Simulation summary

Formula  Case  Method  Result
adsorbed bismuth cluster of 4 atoms on clean TaC(100)  lowest in energy among the heaped or upright isomers  r²SCAN+rVV10  shortest Bi-Bi distance within the cluster 2.97 Å; shortest distance to a surface Ta atom 2.98 Å; net Bader charge on the cluster -0.38 e; net Hirshfeld spin moment on the cluster 0.0 μB; adhesion energy against the free cluster frozen in this shape (positive if bound) 3.54 eV
adsorbed bismuth cluster of 2 atoms on clean GaAs(110)  lowest in energy among the heaped or upright isomers  r²SCAN+rVV10  shortest Bi-Bi distance within the cluster 2.94 Å; shortest distance to a surface As atom 2.82 Å; net Bader charge on the cluster 0.12 e; net Hirshfeld spin moment on the cluster 1.8 μB; adhesion energy against the free cluster frozen in this shape (positive if bound) 1.22 eV
a 3-atom Bi cluster on Ag(111)  lowest flat-lying form  r²SCAN+rVV10  shortest Bi-Bi distance within the cluster 3.08 Å; shortest distance to a surface Ag atom 2.93 Å; net Bader charge on the cluster 0.31 e; net Hirshfeld spin moment on the cluster 0.0 μB; adhesion energy against the free cluster frozen in this shape (positive if bound) 4.51 eV
cluster of 6 Bi atoms on bare CoSi₂(111) ending in Si-Co-Si  lowest in energy among the heaped or upright isomers  r²SCAN+rVV10  shortest Bi-Bi distance within the cluster 3.00 Å; shortest distance to a surface Co atom 2.66 Å; net Bader charge on the cluster 0.67 e; net Hirshfeld spin moment on the cluster 0.0 μB; adhesion energy against the free cluster frozen in this shape (positive if bound) 12.39 eV